First-principles data

Compound; Symmetry; lab value; Method; ΔE_f [eV atom⁻¹]
MgSc2S3; Pnma; -; DFT-r2SCAN; -1.91
C21H12F3NO3; No. 2; -; r2SCAN+rVV10; -0.29
K2TiTeO6; No. 146; -; DFT-r2SCAN; -2.12
BaCuAuGe2; I-4m2; -; DFT-r2SCAN; -0.42
Ba3Pt2Bi7; P2/m; -; r2SCAN+rVV10; -0.66
Ag2TaNbO6 (silver tantalum niobium oxide); No. 123; -; DFT-r2SCAN; -2.13
Ba2AuSb3 (barium gold antimonide); No. 69; -; r2SCAN+rVV10; -0.90
intermetallic CaLaPd2Al4; No. 38; -; DFT-r2SCAN; -0.73
Fr2NaCmCl6; No. 225; -; r2SCAN+rVV10; -2.46
Hf3Zr5N8; R-3m; -; DFT-r2SCAN; -1.92
intermetallic FePt12Ga3; No. 123; -; DFT-r2SCAN; -0.42
rock-salt TlBr; Fm-3m; TlBr (Pm-3m): formation enthalpy -41.5 kcal/mol, or -0.9 eV/atom (298 K); r2SCAN+rVV10; -0.92
BaIr2In2; I4/mmm; -; DFT-r2SCAN; -0.39
Y2PtCu3; Pmm2; -; DFT-r2SCAN; -0.53
Ag3GeF8; C222; -; DFT-r2SCAN; -1.81
CsNa2CeBr6 (cesium sodium cerium bromide); No. 146; -; r2SCAN+U; -2.02
Cd3Sc2Ge3O12; Ia-3d; -; DFT-r2SCAN; -2.23
intermetallic SrAu4In4; No. 137; -; DFT-r2SCAN; -0.44
Ho2Ti2O5S2; No. 139; -; DFT-r2SCAN; -3.22
intermetallic YCuGa; No. 194; -; DFT-r2SCAN; -0.56
Rb2Hg2IrO6 (rubidium mercury iridium oxide); No. 2; -; DFT-r2SCAN; -0.91
MgFeV(P2O7)2; No. 1; -; r2SCAN+U; -2.49
La2Cu3InGe4 (lanthanum copper indium germanide); No. 115; -; DFT-r2SCAN; -0.53
CsYCu2Sb2 (cesium yttrium copper antimonide); No. 164; -; r2SCAN+rVV10; -0.66
intermetallic NiRh2; No. 63; -; DFT-r2SCAN; 0.04
Ca3Zn4Si2 (calcium zinc silicide); No. 12; -; DFT-r2SCAN; -0.43
AgPS2; No. 148; -; DFT-r2SCAN; -0.18
Zn3V2Si4O14; C2/c; -; r2SCAN+U; -2.56
KSnP (potassium tin phosphide); No. 160; -; r2SCAN+rVV10; -0.46
Sc6P2N; P21/c; -; DFT-r2SCAN; -1.25
TaCoGa; P-6m2; -; DFT-r2SCAN; -0.20
Ac3CuAl2O9 (actinium copper aluminum oxide); No. 164; -; DFT-r2SCAN; -3.12